DFT results

Calculations on Al3 Co1 Ni2 (P-3m1, No. 164) with r²SCAN+rVV10 yield a ΔEf of -0.6 eV per atom.
With r2SCAN, we obtain for In1 V2 (Cmcm, No. 63) (remark: doubtful: the cells may differ in a second way, such as a distortion that only some of them made, so their differences needn't come from the stated change) a ΔEf of 0.1 eV per atom.